tin(II) telluride (space group Pnma, orthorhombic) / HSE06 / computed direct band gap: 0.70 eV / computed fundamental gap including spin–orbit effects: 0.18 eV; vs expt.: SnTe (NaCl type, Fm-3m): band gap = 0.18 eV (at L), band gap = 0.18 eV (300 K)
germanium ditelluride (space group I-42d, tetragonal) / r²SCAN+rVV10 / computed direct band gap: 1.17 eV
Gd4Si2O7S3 (space group I41/amd, tetragonal) / HSE06 / computed direct band gap: 3.39 eV
LiSi6N4 (space group Cc) / r²SCANh / computed direct band gap: 2.43 eV / mass density: 2.69 g/cc / energy relative to the most stable decomposition products: 63 meV atom⁻¹
BaCdH4 (space group Pnma, orthorhombic) / HSE06 / computed direct band gap: 3.49 eV
ordered AlSb0.25As0.75 (space group P-43m, cubic) / HSE06 / computed direct band gap: 1.36 eV
alpha-Al2O3 (space group R-3c) / PBE0 / computed direct band gap: 8.90 eV / mass density: 4.00 g/cc / energy relative to the most stable decomposition products: -347 meV atom⁻¹; vs expt.: band gap = 8.8 eV (α, 300 K), density = 3.99 g/cm³ (hexagonal-rhombohedral, ceramic)
BiIrMo3O12 (space group R-3, rhombohedral) / HSE06 / computed direct band gap: 3.09 eV